TeAsI (space group P3m1)
functional: PBEsol+D3(BJ)
lowest zone-centre optic mode frequency (negative when imaginary): 82.18 cm⁻¹

NiGeO$_{3}$ (space group R$\bar{3}$), R$\bar{3}$ site ordering, fraction of unlike pairs = 62%
functional: HSE
remark: not the ground state
atomic volume: 9.8 Å^3/atom